Formula & Space group & Case & Theory & Result \\
\hline
orthorhombic Ge1 La2 Ni4 P3 & Cmm2, #35 & As$_{\mathrm{P}}$ (site 3 of 3), 1 out of 9 & PBEsol+DMFT & largest lasting moment of a d shell in the paramagnet 0.041 μB; largest instantaneous moment of a d shell 0.988 μB \\
triclinic Pt2 S3 Se5 V2 & P1, #1 & - & PBEsol+DMFT & largest lasting moment of a d shell in the paramagnet 1.097 μB; largest instantaneous moment of a d shell 1.968 μB \\
monoclinic Cr2 S4 Te2 Ti1 & Cm, #8 & - & PBEsol+DMFT & largest lasting moment of a d shell in the paramagnet 2.997 μB; largest instantaneous moment of a d shell 3.264 μB \\
TiAu3Zn2 & P4/mmm & Mg substituting for Zn, 1 in 8 & PBEsol+DMFT & largest lasting moment of a d shell in the paramagnet 0.599 μB; largest instantaneous moment of a d shell 1.749 μB \\
rhombohedral C1 Ge1 Mn3 & R$\bar{3}$m, #166 & Al$_{\mathrm{Ge}}$, 1 out of 7 & PBEsol+DMFT & largest lasting moment of a d shell in the paramagnet 2.707 μB; largest instantaneous moment of a d shell 3.107 μB \\
monoclinic F11 Hf2 Na1 V1 & C2/m, #12 & Br$_{\mathrm{F}}$ (site 1 of 5), 1 out of 22 & PBEsol+DMFT & largest lasting moment of a d shell in the paramagnet 2.967 μB; largest instantaneous moment of a d shell 2.999 μB \\
hexagonal In7 Se8 V1 & P$\bar{6}$m2, #187 & short dopant–dopant distance & PBEsol+DMFT & largest lasting moment of a d shell in the paramagnet 0.747 μB; largest instantaneous moment of a d shell 1.854 μB \\
trigonal zirconium molybdate (ZrMo$_{2}$O$_{8}$) & P$\bar{3}$m1, #164 & Cu$_{\mathrm{Mo}}$, Cu doping level: 16.7% & PBEsol+DMFT & largest lasting moment of a d shell in the paramagnet 0.013 μB; largest instantaneous moment of a d shell 0.640 μB \\
NbTi2Sn2S10 & C2/m & sheet, 1 layer & PBEsol+DMFT & largest lasting moment of a d shell in the paramagnet 0.150 μB; largest instantaneous moment of a d shell 1.649 μB; mass enhancement of the quasiparticles 1.085 \\
monoclinic N1 Ti5 & C2/c, #15 & - & PBEsol+DMFT & largest lasting moment of a d shell in the paramagnet 0.137 μB; largest instantaneous moment of a d shell 1.637 μB; mass enhancement of the quasiparticles 1.230 \\
trigonal C1 Cu1 Nb2 S2 & P3m1, #156 & Ta$_{\mathrm{Nb}}$ (3-fold site), 1 out of 8 & PBEsol+DMFT & largest lasting moment of a d shell in the paramagnet 0.107 μB; largest instantaneous moment of a d shell 1.675 μB \\
hexagonal Hf3 Mn1 Sn2 Zr3 & P$\bar{6}$2m, #189 & As$_{\mathrm{Sn}}$, As doping level: 25% & PBEsol+DMFT & largest lasting moment of a d shell in the paramagnet 0.541 μB; largest instantaneous moment of a d shell 2.031 μB \\
Mn2Ni3Si & P63/mmc & - & PBEsol+DMFT & largest lasting moment of a d shell in the paramagnet 3.611 μB; largest instantaneous moment of a d shell 3.756 μB \\
cubic Al16 Rh7 Ti6 & Fm$\bar{3}$m, #225 & Pt$_{\mathrm{Rh}}$ (site 1 of 2), 1 out of 7 & PBEsol+DMFT & largest lasting moment of a d shell in the paramagnet 0.172 μB; largest instantaneous moment of a d shell 1.647 μB \\
tetragonal Ag1 Co1 Zr4 & P4/mmm, #123 & - & PBEsol+DMFT & largest lasting moment of a d shell in the paramagnet 0.665 μB; largest instantaneous moment of a d shell 1.544 μB \\
8H-silicon carbide & - & Fe$_{\mathrm{Si}}$ (site 1 of 4), Fe doping level: 12.5% & PBEsol+DMFT & largest lasting moment of a d shell in the paramagnet 0.401 μB; largest instantaneous moment of a d shell 1.760 μB \\